DFT results

Q: What does r²SCAN give for trigonal Sn2GeSeTe2 (#156)?
A: The electron effective mass is 0.26 m_0.

Task: estimate the HSE06 result for the (11-20) surface of Hg2SeTe (P3m1) (11.2 Å film).
Answer: theoretical smallest valence-to-conduction band gap at the same k-point 1.125 eV